First-principles data

compound & space group & functional & result \\
\hline
Y2Mg2Si2Te & R3m & r2SCAN+rVV10 & volume 26.0 Å³/atom \\
MgAl2CS2 & P-3m1 & r2SCAN & electronic permittivity by r2SCAN 6.14 \\
Sc2HfO5 & C2/c & r2SCAN & formation energy -3.81 eV/atom \\
(110)-oriented Sr23HgZr4O32 surface & Cmmm & r2SCAN & surface energy 0.65 J/m2 \\